DFT results

| Formula | Space group | System | Method | Remark | Result |
|---|---|---|---|---|---|
| rock-salt NbC | Fm-3m | -2.4% biaxial strain in the (001) plane | PET-OMat-S (machine-learned potential) | - | energy relative to the unstrained cell 29.51 meV/atom; mean in-plane stress, positive in tension -18.49 GPa |
| beta-indium monoselenide | - | -4.5% biaxial strain in the (0001) plane, other dimensions held | PET-OMAD-S+D3(BJ) (machine-learned potential) | - | energy relative to the unstrained cell 35.41 meV/atom; mean in-plane stress, positive in tension -5.106 GPa |
| TaSe2 (tantalum diselenide) | - | ultrathin sheet, -3% uniaxial strain along a shortest lattice vector | PET-MAD-S 1.6 (machine-learned potential) | - | energy relative to the unstrained cell 7.201 meV/atom; uniaxial stress, positive in tension -2.186 N/m |
| vacancy-ordered double perovskite cesium hexachlorostannate(IV) | - | -1% biaxial strain in the (110) plane | PBE | - | energy relative to the unstrained cell 0.349 meV/atom; mean in-plane stress, positive in tension -0.163 GPa |
| Bi1 Sb1 Se3 | - | ultrathin sheet, -2% biaxial strain in its plane | PBE | - | energy relative to the unstrained cell 6.628 meV/atom; mean in-plane stress, positive in tension -1.841 N/m |
| monoclinic Mo1 Te4 W1 | C2/m | +1.6% uniaxial strain along [001], other dimensions held | rev-vdW-DF2 | - | energy relative to the unstrained cell 2.433 meV/atom; uniaxial stress, positive in tension 1.955 GPa |
| HfZrSe4 | C2/m | +4.5% shear strain between [010] and [001] | PET-OMat-S+D3(BJ) (machine-learned potential) | - | energy relative to the unstrained cell 6.961 meV/atom; shear stress 2.038 GPa |
| monoclinic O8 Ti3 Zr1 | P2 | +1.6% uniaxial strain along [001] | MACE-MPA-0 (machine-learned potential) | - | energy relative to the unstrained cell 1.993 meV/atom; uniaxial stress, positive in tension 3.588 GPa |
| alpha-quartz SiO2 | P3121 | -1.5% biaxial strain in the (0001) plane, other dimensions held | non-SCC DFTB (tight binding) | - | energy relative to the unstrained cell 1.358 meV/atom; mean in-plane stress, positive in tension -1.222 GPa |
| trigonal Al1 In2 Sb3 | P3m1 | +1% uniaxial strain along [11-20] | LAK | - | energy relative to the unstrained cell 0.722 meV/atom; uniaxial stress, positive in tension 0.688 GPa |
| zinc-blende CdTe | F-43m | +1.2% uniaxial strain along [001] | B3LYP+D3(BJ) | doubtful: it includes the strain energy of another functional's geometry | energy relative to the unstrained cell 0.172 meV/atom |
| monoclinic Cd2 Mg1 Te4 Zn1 | Cm | +2% biaxial strain in the (001) plane | PET-OMAD-S (machine-learned potential) | - | energy relative to the unstrained cell 4.144 meV/atom; mean in-plane stress, positive in tension 1.016 GPa |